At the PBEsol+DMFT level, the (100) face of calcium palladium manganese germanide (CaPdMnGe₂) [I4̄m2] (t_film = 8.3 Å) shows a largest paramagnetic-state d-shell local moment at long times of 3.625 μ_B and a largest instantaneous d-shell magnetic moment of 3.741 μ_B.
According to HSE06, the (010) surface of WPt2 [Immm] (3.9 Å film) (remark: doubtful: it includes the strain energy of another functional's geometry) has a surface energy per unit area of 2.9 J/m^2.
At the HSEsol level, the (100) face of Pt₂Ni₈Ga intermetallic [C2/m] (t_film = 12.3 Å) shows a magnetization M of 0.7 μ_B/atom.
At the HSE06 level, Sb_Bi (site 2 of 2) in GeBi₄Te₇ [P3̄m1] (1 out of 12) (remark: doubtful: it includes the strain energy of another functional's geometry) shows a substitution energy of 0.3 eV.